r²SCAN predicts that a Zn-on-B substitution in Li3BN2 (lithium boron nitride) (#136) (1 out of 4) has a total spin magnetic moment of the cell of 1 Bohr magnetons and a largest atomic spin magnetic moment of 0.281 Bohr magnetons.